Computed values

Task: estimate the PBE result for Zn5SSe3Te (010) (space group Imm2, #44) (6.0-Å-thick slab) (remark: doubtful: it includes the strain energy of another functional's geometry).
Answer: surface energy γ 0.40 J/m^2

Task: estimate the PBE result for CdPdHf4 (100) (space group C2/m, #12) (17.8-Å-thick slab).
Answer: surface energy γ 2.64 J/m^2

Task: estimate the PET-MAD-S 1.6 (machine-learned potential) result for SnCuAg (001) (space group I4/mmm, #139) (6.3-Å-thick slab).
Answer: surface energy γ 0.49 J/m^2

Q: What does PBEsol give for the (110) surface of Pt2CdZn (space group P4/mmm) (8.2 Å film)?
A: The surface energy γ is 1.61 J/m^2.